Computed values

Formula; Space group; Case; Functional; Result
Au3CuAg2; C2/m; +1.5% uniaxial strain along [010]; r²SCAN; "largest Au–ligand distance in the first coordination shell 2.929 Å; mean strain normal to the load axis -0.653 %"
gold monosulfide; C2/m; -2.25% biaxial strain in the (100) plane; HSE06+D3; "largest Au–ligand distance in the first coordination shell 2.343 Å; ε⊥ (normal to the (100) plane) 2.957 %"
AuC2N3; Cmcm; -2.4% biaxial strain in the (001) plane; HSE06+D3; "largest Au–ligand distance in the first coordination shell 1.956 Å; ε⊥ (normal to the (001) plane) 0.442 %"
Rb2AuCuSe2; C2/m; +2% uniaxial strain along [100]; r²SCAN; "largest Au–ligand distance in the first coordination shell 2.620 Å; mean strain normal to the load axis -0.563 %"
ZrAuCl6; P-1; -1% biaxial strain in the (010) plane; r2SCAN+D3(BJ); "largest Au–ligand distance in the first coordination shell 2.439 Å; ε⊥ (normal to the (010) plane) 0.836 %"
NbAu5; Cmmm; -2.4% uniaxial strain along [001]; r²SCAN; "largest Au–ligand distance in the first coordination shell 3.061 Å; mean strain normal to the load axis 1.119 %"
Cu3Au2Sn; C2/m; -; r²SCAN; largest Au–ligand distance in the first coordination shell 3.126 Å
silver tetrachloroaurate; C2/c; -1% biaxial strain in the (001) plane; r2SCAN+D3(BJ); "largest Au–ligand distance in the first coordination shell 2.309 Å; ε⊥ (normal to the (001) plane) 1.240 %"
Zr3CuAu2Ga3Sn3; P-1; -2% biaxial strain in the (010) plane; r²SCAN; "largest Au–ligand distance in the first coordination shell 3.104 Å; ε⊥ (normal to the (010) plane) 2.445 %"
MgAu2F8; C2/m; -1.5% biaxial strain in the (001) plane; r2SCAN+D3(BJ); "largest Au–ligand distance in the first coordination shell 1.944 Å; ε⊥ (normal to the (001) plane) 0.841 %"
eta-AuSn4; Ccce; -0.8% uniaxial strain along [001]; r²SCAN; "largest Au–ligand distance in the first coordination shell 2.897 Å; mean strain normal to the load axis 0.257 %"
AgAuSn8; C222; -; r²SCAN; largest Au–ligand distance in the first coordination shell 2.899 Å